## Sc2TiGeC (#123)
LDA (VWN) results
calculated energy band gap: 0.00 eV